Calculated properties

Crystal, System, Method, Remark, Result
F on O's site in amorphous Ga-Zn oxide (Ga:Zn = 5:1), "at an O site originally bonded to Ga at 1.84 Å, Ga at 1.86 Å, Zn at 2.03 Å", HSE06, "a learned potential made the glass; not checked against measurements; one site in one model; one of its charges may have a lower form; the ion has left its site, so it's more like an interstitial near a neutral vacancy; it settled at another place or with other bonds", (-/+) CTL below the CBM 0.06 eV
interstitial H in amorphous In2O3 (in cells of 150 atoms), 150-atom sample no. 1, DD-PBE0, a learned potential made the glass; not checked against measurements, "E_CBM − ε(+1/-1) for the lowest-energy site at each q (hydride only at q = -1) -1.25 eV; (+1/-1) charge transition level below the conduction band minimum, between the most stable site of each charge state -0.65 eV"
one Cl atom replacing one O atom in amorphous Ga-Zn oxide (Ga:Zn atomic ratio 2:1), "at an O site originally bonded to Ga at 1.94 Å, Zn at 1.97 Å, Zn at 1.98 Å, Ga at 2.13 Å", HISS, a learned potential made the glass; not checked against measurements; one site in one model, (-/+) CTL below the CBM 0.08 eV